When the band of the bend of OH bonded to Si (mixed with the Si-O stretch of OH bonded to Si; motion of the slab's own bonds; one mode per cell) at the reacting site before the step O-H* + HfCp(NMe2)3 → O-Hf(NMe2)3* + CpH on α-cristobalite SiO2(101) with 4.9 single silanols per nm² (1.6 nm² cell) is calculated with r2SCAN+rVV10 (remark: such values missed their lab check in r2SCAN+rVV10), the band position (harmonic approximation) is 983 cm-1.
We ran r2SCAN+rVV10 on the band of the Ge-B stretch of BH2 bonded to Ge (one mode per cell) at the reacting site after the step BH3(g) → BH2* + H* (at two bonded surface atoms (bare Ge and bare Ge)) on otherwise H-covered Si(110) (1.3 nm² cell) (remark: the product may have lower forms) and found that its band position (harmonic approximation) is 581 cm-1 and its harmonic vibrational frequency upon H-to-D isotopic substitution is 538 cm-1.
We ran r2SCAN+rVV10 on the band of the Hf-O stretch of OH bonded to Hf and In (mixed with the symmetric In-C stretch of CH3 bonded to In; In-O stretch of OH bonded to Hf and In; one mode per cell) at the reacting site after the step O-H* + InMe3 → O-InMe2* + CH4 on hydroxylated (-111) surface of monoclinic HfO2 with 2.3 terminal OH/nm² and 2.3 bridging OH/nm² (cell area 1.3 nm²) (remark: such values missed their lab check in r2SCAN+rVV10; noisy force constants; the product may have lower forms; less sure, as it couples to atoms that were held) and found that its band position (harmonic approximation) is 486 cm-1.
We ran r2SCAN+rVV10 on the band of the antisymmetric deformation of CH3 bonded to N (the lower in wavenumber of 2 such; 2 modes per cell) at the reacting site before the step NMe2* → MeN=CH2* + H* (earlier: NMe2 is adsorbed alone) on uncovered (0001) face of ruthenium (cell area 1.0 nm²) (remark: such values missed their lab check in r2SCAN+rVV10) and found that its intensity-weighted band centre (harmonic) is 1367 cm-1 and its harmonic vibrational frequency upon H-to-D isotopic substitution is 979 cm-1.
We ran r2SCAN+rVV10 on the band of the umbrella of CH3 bonded to N (one mode per cell) at the reacting site after the step N-Hf(NH2)(NEtMe)2* + NH3 → N-Hf(NH2)2(NEtMe)* + HNEtMe (earlier: Hf(NEtMe)4 binds at N-H and loses NEtMe as HNEtMe, then NH3 replaces the grafted group's NEtMe with NH2, releasing HNEtMe) on β-Si3N4(0001) (NH2: 6.0 nm⁻², NH: 6.0 nm⁻²) (cell area 1.5 nm²) (remark: such values missed their lab check in r2SCAN+rVV10; the product may have lower forms) and found that its band position (harmonic approximation) is 1435 cm-1.
When the band of the symmetric Mo-Si stretch of SiH bonded to three Mo (one mode per cell) at the reacting site after the step SiH4 → SiH3* + H* on uncovered (110) face of molybdenum (cell area 1.1 nm²) is calculated with r2SCAN+rVV10 (remark: such values missed their lab check in r2SCAN+rVV10; the product may have lower forms), the band position (harmonic approximation) is 371 cm-1 and the harmonic vibrational frequency upon H-to-D isotopic substitution is 356 cm-1.
We ran DFT (PBEsol) on the band of the Zn-O stretch of O bonded to Al and two Zn (2 modes per cell) at the reacting site after the step O-H* + O-AlCl2* → (O)2AlCl* + HCl (earlier: AlCl3 monomer binds at O-H and loses Cl as HCl) on OH-terminated amorphous InGaZnO4 (6.9 OH nm⁻²) (cell area 1.2 nm²) (remark: such values missed their lab check in r2SCAN+rVV10; one small patch, and a learned potential made the glass; other bonds also changed, which the equation doesn't show; the product may have lower forms) and found that its intensity-weighted band centre (harmonic) is 493 cm-1.
When the band of the bend of CH bonded to two C and Rh (mixed with the C-C stretch of CH bonded to two C and Rh; the 4th highest in wavenumber of 6 such; one mode per cell) at the reacting site after the step RuCp2 → Ru(C5H5)* + C5H5* on bare Rh(111) (1.0 nm² cell) is calculated with rev-vdW-DF2 (remark: such values missed their lab check in r2SCAN+rVV10; the product may have lower forms), the band position (harmonic approximation) is 936 cm-1.